Computed values

At the EV93 level, Sr3Ta2O8 (R-3m) shows a mean electronic dielectric constant ε_∞ of 3.381, a directionally averaged long-wavelength refractive index of 1.839 and a n_e − n_o of 0.042.

At the vdW-DF3-opt1 level, ZrGeS3Se (Cmc21) shows an effective mass of electrons of 0.52 m0.

At the AK13 level, sodium aurate (Cmcm) shows a calculated min. direct gap of 2.285 eV.

At the LDA+U level, ceria (ceric oxide) (Fm-3m) shows a static relative permittivity of 21.9. Experiment gives it a static permittivity of 26 (bulk).

According to Stillinger-Weber (force field), ordered CdS0.5Se0.5 (P-4m2) has a volume of 26.2 Å^3/atom.

At the evGW@r2SCAN level, MgScAlO4 (R3m) shows a calculated band gap E_g of 7.34 eV.

According to GGA-PBEsol, LuZnAsO (P4/nmm) has an effective mass of electrons of 0.26 m0.

According to HSE, K2CdSiS4 (C2) (remark: doubtful) has a hole effective mass (harmonic mean over directions) of 2.827 m0.